{"formula": "KAs", "sg": "#19", "xc": "r2SCAN+rVV10 and r2SCAN", "maximum energy harvesting figure of merit [GPa]": 0.56}
{"formula": "ZrNbP3O12", "sg": "#161", "xc": "r2SCAN", "maximum energy harvesting figure of merit [GPa]": 0.17}